Computed values

We ran RPBE//r2SCAN+rVV10 on the etch reaction HfF4(s) + PEt3(g) → HfF4(PEt3)(g) of crystalline HfF$_{4}$ in C2/c (remark: only r2SCAN+rVV10 has a lab check's verdict) and found that its ΔE$_{rxn}$ per atom removed (overall reaction) is -0.08 eV. When the etch reaction YF3(s) + C2H6(g) → YF2(C2H5)(g) + HF(g) of bulk YF3 in Pnma is calculated with HSE06-D3(BJ)//r2SCAN+rVV10 (remark: only r2SCAN+rVV10 has a lab check's verdict), the ΔE$_{rxn}$ per atom removed (overall reaction) is 7.10 eV. We ran r2SCAN+rVV10 on the reaction Al* + 3 Hhfac(g) → Al vacancy holding 3 H + Al(hfac)3(g) at a top Al atom (originally bonded to 3 O) on bare a-Al$_{2}$O$_{3}$ (lateral cell area of 1.11 nm²) (remark: this method missed its lab check on which materials etch; one patch of a glass that a learned potential made) and found that its ΔE$_{rxn}$ per atom removed (overall reaction) is -4.29 eV. When the etch reaction GaF3(s) + 3 HCOOH(g) → Ga(HCOO)3(g) + 3 HF(g) of bulk GaF3 in R-3c is calculated with rev-vdW-DF2//r2SCAN+rVV10 (remark: only r2SCAN+rVV10 has a lab check's verdict), the ΔE$_{rxn}$ per atom removed (overall reaction) is 1.69 eV. We ran r2SCAN+rVV10 on the reaction Ga* + 3 F* + Sn(acac)2(g) → Ga vacancy + GaF2(acac)(g) + SnF(acac)(g) at a top Ga atom (originally bonded to 3 F and 2 O) on fluorinated β-Ga2O3(010), with 11.6 F per nm² (1.37 nm² cell) (remark: this method missed its lab check on which materials etch; the surface is metastable, as it has a lower form) and found that its ΔE$_{rxn}$ per atom removed (overall reaction) is 3.65 eV. When the etch reaction MgCl2(s) + 2 THF(g) → MgCl2(THF)2(g) of crystalline MgCl$_{2}$ in R-3m is calculated with HSE06-D3(BJ)//r2SCAN+rVV10 (remark: only r2SCAN+rVV10 has a lab check's verdict), the ΔE$_{rxn}$ per atom removed (overall reaction) is 0.38 eV. When the reaction Zr* + 4 F* + 3 HNMe2(g) → Zr vacancy + ZrF(NMe2)3(g) + 3 HF(g) at a top Zr atom (originally bonded to already come out onto the surface, 6.4 Å from its site, and has 6 F) on surface-fluorinated monoclinic ZrO$_{2}$($\bar{1}$11) (F coverage: 18.0 atoms/nm²) (for a reconstructed variant of the surface, lateral cell area 1.33 nm²) is calculated with r2SCAN+rVV10 (remark: this method missed its lab check on which materials etch; the surface has many rebuilt forms, and lower ones may exist; the surface is metastable, as it has a lower form), the ΔE$_{rxn}$ per atom removed (overall reaction) is 6.07 eV. We ran ωB97M-V//r2SCAN+rVV10 on the reaction Zr* + 4 F* + 2 CH4(g) → Zr vacancy + ZrF2(CH3)2(g) + 2 HF(g) at a top Zr atom (originally bonded to 6 F) on β-ZrF$_{4}$ (100) facet (lateral cell area of 1.54 nm²) (remark: r2SCAN+rVV10 missed its lab check on which materials etch) and found that its ΔE$_{rxn}$ per atom removed (overall reaction) is 8.25 eV. When the reaction Ni* + 2 Cl* + 2 CH4(g) → Ni(CH3)2(g) + 2 HCl(g) at the added Ni atom (originally bonded to 4 Cl) on NiCl$_{2}$ (10$\bar{1}$4) with one NiCl$_{2}$ unit added (lateral cell area of 1.44 nm²) is calculated with ωB97M-V//r2SCAN+rVV10 (remark: r2SCAN+rVV10 missed its lab check on which materials etch; another spin state is close in energy), the ΔE$_{rxn}$ per atom removed (overall reaction) is 5.29 eV. We ran HSE06-D3(BJ)//r2SCAN+rVV10 on the reaction Hf* + 4 Cl* + 4 Hhfac(g) → Hf vacancy + Hf(hfac)4(g) + 4 HCl(g) at a top Hf atom (originally bonded to 4 O and 3 Cl) on Cl-terminated m-HfO$_{2}$($\bar{1}$11) (9.2 Cl nm⁻²) (lateral cell area of 1.31 nm²) (remark: r2SCAN+rVV10 missed its lab check on which materials etch; includes the strain of a crowded layer; may include a rearrangement of the surface) and found that its ΔE$_{rxn}$ per atom removed (overall reaction) is 0.86 eV. When the etch reaction MgF2(s) + 2 pyridine(g) → MgF2(py)2(g) (py = pyridine) of crystalline MgF$_{2}$ in P42/mnm is calculated with r2SCAN+rVV10, the ΔE$_{rxn}$ per atom removed (overall reaction) is 1.73 eV. We ran ωB97M-V//r2SCAN+rVV10 on the reaction Al* + 3 F* + 2 HBr(g) → AlFBr2(g) + 2 HF(g) at the added Al atom (originally bonded to 5 F) on α-AlF3(01-12) with one added AlF3 unit (1.92 nm² cell) (remark: r2SCAN+rVV10 missed its lab check on which materials etch) and found that its ΔE$_{rxn}$ per atom removed (overall reaction) is 3.75 eV.